Calculated properties

compound, space group, case, theory, bond length d of the most stretched Mo–Mo pair at a tensile strain of 0% [angstrom], bond length d of the most stretched Mo–Mo pair at a tensile strain of 1% [angstrom], bond length d of the most stretched Mo–Mo pair at a tensile strain of 2.5% [angstrom], bond length d of the most stretched Mo–Mo pair at a tensile strain of 5% [angstrom], bond length d of the most stretched Mo–Mo pair at a tensile strain of 7.5% [angstrom], bond length d of the most stretched Mo–Mo pair at a tensile strain of 10% [angstrom]
Mo, Im-3m, "ordered alloy with Te substituting for 1 of 16 Mo atoms, uncharged Mo15Te ordered cell, symmetry Pm-3m, pulled along [100] under uniaxial stress", DFT (r2SCAN), 3.221, 3.257, 3.311, 3.403, 3.496, 3.595